{"formula": "nitrogen dangling bond with two N–Si back bonds near the interface between SiO2 and Si3N4", "case": "0.4 Å deep in a-Si3N4, measured from interface 1", "xc": "HSE06", "remark": "one site in one model; the glass itself may hold the carrier; this method missed its lab check", "thermodynamic transition level ε(0/-1) relative to the valence band maximum of amorphous Si3N4 [eV]": 0.77}